Calculated properties

## monoclinic hafnia [P2₁/c, monoclinic], (F(O)–Nᵢ) defect complex
HSE06 results
remark: F_O–N_i(-2) can rearrange into a lower defect; F_O–N_i can rearrange into a lower defect
total magnetisation (charge state -2): 0 μ_B